When Hg2AsF6 [No. 12] is calculated with r²SCAN+rVV10, the color coordinate L* is 67, the CIELAB red-green coordinate a* is 0.00, the b* value is 1 and the chroma C* is 1.

When Sc3HfZr4N8 [No. 166] is calculated with r²SCAN, the volume is 11.7 Å³/atom.

We ran r²SCAN on La3Mg2Au3Sn [No. 38] and found that its density of states at the Fermi level with spin-orbit coupling is 0.53 per eV per atom.

When Na3TlPa2Se6 [No. 12] is calculated with r²SCAN+rVV10, the volume is 27.5 Å³/atom.

We ran r²SCAN+rVV10 on CuNiS4 [No. 15] and found that its elastic modulus c46 is -3.2 GPa.

We ran r²SCAN+U on Np2SnF11 [No. 72] and found that its magnetisation μ_0M is 0.36 T and its electron spin polarisation at ε_F is 100 %.

When CaBi3O4Br3 [No. 107] is calculated with r²SCAN+rVV10, the electron occupation of the 4p subshell per bromine atom is 5.5 and the occupied Br 4p band center relative to the valence band maximum is -2.08 eV.

We ran r²SCAN+rVV10 on Ba2AlPuS5 [No. 36] and found that its magnetisation μ_0M is 0.24 T.

We ran r²SCAN on Ni2RhS4 [P-1] and found that its minimum Ni–S interatomic distance is 2.21 angstrom and its minimum Rh–S interatomic distance is 2.38 angstrom.

When NaAg3Cl4 [No. 121] is calculated with r²SCAN+rVV10, the Cl quadrupolar coupling constant C_Q (absolute value) is 13.8 MHz and the highest nuclear quadrupole resonance frequency of chlorine is 7.44 MHz.

We ran r²SCAN on LaMg5Ni [No. 63] and found that its absorptive part of the interband relative permittivity at 0.5 eV is 82, its absorptive part of the interband relative permittivity at 0.75 eV is 75, its absorptive part of the interband relative permittivity at 1 eV is 47, its absorptive part of the interband relative permittivity at 1.25 eV is 45, its absorptive part of the interband relative permittivity at 1.5 eV is 34 and its absorptive part of the interband relative permittivity at 2 eV is 21.

We ran r²SCAN+rVV10 on MnPtSe4 [No. 12] and found that its elastic modulus c46 is -19.1 GPa.

When AcH2I [No. 164] is calculated with r²SCAN+rVV10, the occupied I 5p band center relative to the valence band maximum is -1.30 eV.

When Y4SeS5 [No. 71] is calculated with r²SCAN+rVV10, the E_form is -2.33 eV per atom.

When Gd3CuSnS7 [No. 173] is calculated with r²SCAN, the compression modulus is 62 GPa.

We ran HSE06 on Fr2In(IO3)6 [R-3] and found that its calculated bandgap is 0.00 eV.

When Y6Bi5Te [No. 12] is calculated with r²SCAN+rVV10, the elastic modulus c11 is 110 GPa, the elastic modulus c12 is 30.8 GPa, the elastic modulus c13 is 44.2 GPa, the elastic modulus c22 is 110 GPa, the elastic modulus c23 is 44.1 GPa and the elastic modulus c33 is 96.5 GPa.

We ran r²SCAN on TiMoN2 [No. 123] and found that its Mo quadrupolar coupling constant C_Q (absolute value) is 1.29 MHz and its highest nuclear quadrupole resonance frequency of molybdenum is 0.388 MHz.

When RhS2O6F2 [No. 2] is calculated with r²SCAN+rVV10, the elastic modulus c44 is 16.5 GPa, the elastic modulus c55 is 15.5 GPa, the elastic modulus c66 is 18.1 GPa, the elastic modulus c14 is 9.4 GPa, the elastic modulus c15 is 2.8 GPa and the elastic modulus c16 is -1.6 GPa.

We ran r²SCAN+U on Sr2CrVO6 [No. 225] and found that its E(VB) − E(VB−1) in the spin channel of the valence-band maximum is 0.32 eV.

We ran r²SCAN on Ba2Ir7O18 [No. 2] and found that its elastic modulus c24 is -20.8 GPa, its elastic modulus c25 is -6.2 GPa, its elastic modulus c26 is -10.9 GPa, its elastic modulus c34 is -3.9 GPa, its elastic modulus c35 is -23.6 GPa and its elastic modulus c36 is 11.2 GPa.

When Tl5AgI4Br2 [No. 38] is calculated with r²SCAN+rVV10, the average Bader volume per Tl atom is 33.7 Å3, the average Bader volume per Ag atom is 23.9 Å3, the average Bader volume per I atom is 46.7 Å3 and the average Bader volume per Br atom is 39.7 Å3.

We ran r²SCAN on Ag2ZnO2 [No. 96] and found that its compression modulus is 106 GPa.

We ran HSE06 on AcMn2SnO6 [P1] and found that its calculated bandgap is 2.60 eV.

We ran r²SCAN+rVV10 on CsHgScSe3 [No. 63] and found that its effective hole mass parallel to a is 0.25 m_e, its hole effective mass along the c axis is 1.0 m_e and its hole mass along the b-axis is 10 m_e.

We ran r²SCAN on La3FeC4 [No. 12] and found that its shear modulus G is 35.0 GPa, its Young's modulus is 92.8 GPa, its Poisson's ratio ν is 0.33, its D_calc is 6.25 g cm⁻³, its bulk modulus (K) is 85.9 GPa and its elastic anisotropy (universal index) is 3.4.

When FePd2O6 [No. 162] is calculated with r²SCAN+rVV10, the density-of-states mass of conduction electrons is 2.9 m_e, the effective density of states at the conduction band edge at 300 K is 1.2e+20 cm^-3, the gap to the next-higher conduction band in the same spin channel is 0.28 eV, the m_h* is 4.0 m_e, the hole DOS effective mass is 4.5 m_e and the N_v at 300 K is 2.4e+20 cm^-3.

We ran r²SCAN on MgHfNiZn [No. 216] (remark: metallic, and in good metals electrons carry most of the heat) and found that its electronic thermal conductivity from the Wiedemann–Franz law at 300 K is 27 W/m·K, its bulk modulus divided by modulus of rigidity is 2.13, its longitudinal wave velocity is 4.67 km/s, its transverse elastic wave velocity v_t is 2.51 km/s, its mean acoustic wave velocity is 2.80 km/s, its Debye temperature (Θ_D) is 333 K and its minimum lattice thermal conductivity κ_min is 0.86 W/m·K.

We ran r²SCAN on Ca6Mg2O [Fm-3m] and found that its elastic modulus c11 is 35.3 GPa, its elastic modulus c12 is 26.9 GPa and its elastic modulus c44 is 27.7 GPa.

When KNbOBr2Cl2 [No. 5] is calculated with r²SCAN+rVV10, the hole DOS effective mass is 4.6 m_e, the N_v at 300 K is 2.5e+20 cm^-3 and the energy offset between the first and second valence bands is 0.16 eV.

We ran r²SCAN on Cu6AuSi2 [No. 12] and found that its elastic modulus c44 is 54.2 GPa, its elastic modulus c55 is 47.8 GPa, its elastic modulus c66 is 47.9 GPa, its elastic modulus c15 is 17.2 GPa, its elastic modulus c25 is 14.4 GPa and its elastic modulus c35 is 0.0 GPa.

When ScHf3 [No. 44] is calculated with r²SCAN, the absorptive part of the interband relative permittivity at 3 eV is 18 and the absorptive part of the interband relative permittivity at 5 eV is 6.1.